rock-salt ScN in Fm-3m, (110) surface, 9.6 Å film | DFT (PBE) | VBM depth below vacuum 3.41 eV
In<sub>4</sub>Ga<sub>2</sub>Se<sub>5</sub>S, neutral vacant Se site (Va<sub>Se</sub>) (site 4 of 5) in a sheet, simulation box of 36 atoms | DFT (PBEsol) (remark: doubtful) | VBM depth below vacuum 5.69 eV